Calculated properties

At the B2GP-PLYP-D3(BJ)//ωB97X-D3(BJ) level, the gas-phase dissociation PdCpF → PdF + Cp (remark: not checked against measurements; a ground state's spin is unsure) shows a bond dissociation energy at 0 K of 2.39 eV. At the r2SCAN meta-GGA level, a Ga atom (with a share of the trapped electrons; neighbours O at 1.84, 1.92 and 2.02 Å; nearest metal In at 2.64 Å; 3.41 Å from the defect) at interstitial H (charge -1; as a hydroxyl; nearest metals Ga at 2.7 Å, In at 2.7 Å, In at 2.8 Å, In at 2.9 Å and In at 3.1 Å) in amorphous indium gallium zinc oxide with an atomic ratio of In:Ga:Zn = 2:2:1 (remark: a learned potential made the glass; metals trap two of the electrons, and in HSE06 such forms are almost never as stable as charge +1) shows a gain of s electrons in the atom's sphere (relative to the same atom without the defect) of 0.14. At the DFT (PBEsol) level, substitutional Mo on the Ni site paired with a vacant Ni site in MnP-type NiSi (Pnma) (at the global minimum of its migration energy profile) (remark: a rival form or path lies close; not checked against measurements) shows a relaxation volume of 2.3 Å³. According to r²SCAN+rVV10, the reaction HfCl3* + F* + HCl(g) → HfCl4* + HF(g) at a top Hf atom (originally bonded to 6 F) on HfF4 (100) (1.52 nm² slab cell) (remark: not checked against measurements; a state may be metastable) has a reaction energy of the ligand's uptake of 0.83 eV. According to optB88-vdW//r²SCAN+rVV10, the reaction AlMe3 → AlMe2* + Me* (AlMe3 = trimethylaluminium) on bare TiN(100) (1.16 nm² cell) (remark: r2SCAN+rVV10 missed its lab check on barriers) has an activation barrier (from the adsorbed state) of 1.50 eV and a transition-state energy (relative to the separated reactants) of -0.41 eV. At the r2SCAN meta-GGA level, ZnInGaO4 (R3m) (ordered structure model) shows a distance from In to O (the 6 nearest O) of 2.19 Å and a stretching force constant between In and O (the 6 nearest O) of 4.3 eV/Å². According to ωB97M-V//ωB97X-D3(BJ), the gas-phase dissociation SiH2(CF3)⁻ → SiH2 + CF3⁻ (remark: not checked against measurements) has a dissociation energy at 0 K of 3.02 eV. At the rev-vdW-DF2 level, the reaction Al(CH3CH(CH2)CH3)2(acac)* → Al(CH3CH(CH2)CH3)(acac)* + CH3CH(CH2)CH3* on Al-terminated RuAl(100) (acac: acetylacetonate) (remark: this method puts whole depositions too far uphill) shows a reaction energy (each species adsorbed separately) of -0.13 eV. According to PBE0-D3(BJ)/SMD//B3LYP-D4 with no outer waters, the aqueous equilibrium [Zn(SO4)(H2O)5] + SO4²⁻ ⇌ [Zn(SO4)2(H2O)4]²⁻ + H2O (ligand, in any protonation state: sulfate) (remark: the same calculation in ωB97M-V/SMD missed its lab check; the method's mean absolute error on like measurements is 8.8 log units) has a log10 of the binding constant at 25 °C of 7.8. At the LDA on r²SCAN+rVV10 geometries level, an m-Hf0.5Zr0.5O2 (-111) slab in vacuum (P21/c, 5 cation layers) (Hf planes alternating with Zr planes, no capping or adsorbates) (remark: not checked against measurements) shows a surface energy (mean of both faces) of 1.34 J/m², an energy relative to the bulk monoclinic (P21/c) phase of 368.2 meV per cation and a magnitude of the difference between its faces' vacuum levels of 0.00 eV. According to transition-state theory with Eckart tunneling on r²SCAN-D4//ωB97X-D3(BJ), the gas-phase proton-transfer reaction Ga(CH3)3 + HCOOH → Ga(HCOO)(CH3)2 + CH4 (remark: the same calculation in ωB97M-V missed its lab check on rates; overstated, as the saddle lies below the reactants) has a log10 of the rate constant in cm³ molecule⁻¹ s⁻¹ (100 °C, high-pressure limit) of -9.5, a log10 of the rate constant in cm³ molecule⁻¹ s⁻¹ (200 °C, high-pressure limit) of -10.1, a log10 of the rate constant in cm³ molecule⁻¹ s⁻¹ (300 °C, high-pressure limit) of -10.7 and a log10 of the rate constant in cm³ molecule⁻¹ s⁻¹ (400 °C, high-pressure limit) of -11.2. At the DD-PBE0 on HSE06 geometries level, substitutional Fe on the Si site in β-Si3N4 (charge 0, spin 2, about Cs symmetry, nucleus: Fe with 4 N at 1.81 to 1.86 Å, part of the defect and with the most spin) (remark: transition-metal guests' couplings missed their lab check; the ground state is unsure; the orbital term is left out, and may be large) shows an isotropic ⁵⁷Fe hyperfine coupling a of -14.2 MHz and an axial ⁵⁷Fe hyperfine coupling b (A∥ = a + 2b) of -3.62 MHz. At the RPBE on rescaled rev-vdW-DF2 geometries level, Sc in place of one Al atom 2.1 Å below the Al/Ni-terminated NiAl(110) surface (remark: the same calculation in rev-vdW-DF2 missed its lab check on pure metals) shows a substitution energy (Sc taken from solid Sc, Al returned to solid Al) of 0.44 eV and a segregation energy (from the like site 4.2 Å deep, negative if this site is favored) of -0.12 eV. According to HSE06-D3(BJ)//r²SCAN+rVV10, the ligand transfer F* + Sn(acac)2 → acac* + SnF(acac), which hands acac to a top Zr atom (originally bonded to 6 F) on β-ZrF4(-111) (1.80 nm² cell) (remark: not checked against measurements) has a reaction energy (from the separated reactants to the separated products) of -0.66 eV, a reaction energy (from the separated reactants to the adsorbed products, before desorption) of -1.92 eV and a desorption energy of the gaseous product of 1.27 eV. According to ωB97M-V//ωB97X-D3(BJ), the gas-phase dissociation BCl⁺ → B⁺ + Cl (remark: not checked against measurements) has a dissociation energy at 0 K of 3.65 eV. According to r²SCAN+rVV10, the hydroxylated (010) face of beta-Ga2O3, bearing 5.8 terminal and 5.8 bridging OH per square nanometer, onto which 4.4 HCl per square nanometer have been adsorbed (1.37 nm² slab cell) (remark: from a provisional projection) has a mean H-O ICOHP (added H bonded to 1 O) of -8.73 eV and a mean H-O bond order ICOBI (added H bonded to 1 O) of 0.70.